Simulation summary

[GGA-PBEsol] Y2NiAl4Si2 [I4/mmm], neutral Y vacancy, 36-atom cell, from the pure elements (remark: doubtful: it relaxed to a cell whose proportions differ from the given one's by over 8%): formation enthalpy = 3.2 eV
[HSE] GdPtSi, film, in (110) orientation,, about 7 Å thick: average DOS within approximately ±0.2 eV of the Fermi level = 0.417 states/eV per atom, spin polarization around the Fermi energy = 14.79 %, maximum site-projected spin moment = 7.150 Bohr magnetons
[HSE] Co7Ga3(0 1 0) [C2/m], 4.0 Å film: computed bandgap = 0.0 eV
[GGA-PBEsol] W2IrRh, (110) film, about 8 Å thick, with Co for the outermost Rh: average nearest-neighbor distance = 2.585 Å, vertical distance between the top and bottom atoms = 5.644 Å, shortest interatomic distance between a substituted site and the remainder of the film = 2.523 Å
[GGA-PBEsol] Ru2ZnO6 [P42/mnm]: incompressibility = 221 GPa
[HSE] BaRh2SnAs [I4mm]: average DOS within approximately ±0.4 eV of the Fermi level = 0.352 states/eV per atom
[PET-OMAD-S (machine-learned potential)] MgY2S3 [P-3m1]: lowest zone-centre optic mode frequency (negative when imaginary) = 126.0 1/cm
[SevenNet-l3i5 (machine-learned potential)] KH3Cu2Se2O10 [C2/m], neutral vacant hydrogen site (2-fold site), 36-atom cell, from the pure elements: formation enthalpy = 1.9 eV
[r²SCAN] Ta3B4 [Immm], selenium atom occupying a boron lattice site (9-fold site), 1 in 20: lattice parameter a = 3.191 Å, b-axis lattice constant = 3.314 Å, c-axis length = 14.07 Å, mean dopant–neighbour distance over the 2 closest atoms = 2.174 Å, ΔV_atom/V_atom = 3.144 %
[PET-OMat-S (machine-learned potential)] stannite-type Cu2ZnSnSe4, tungsten atom occupying a tin lattice site, 1 in 4: substitution energy E_sub = 2.0 eV
[PET-OMat-S (machine-learned potential)] Hf3Zr5N8 [R-3m], Ta substituting for Zr (site 3 of 3), 1 in 10: substitution energy E_sub = 1.8 eV
[GGA-PBEsol] In2AlAs2Sb(0 1 0) [Cm], 8.6 Å film: conduction band minimum below the vacuum level = 4.0 eV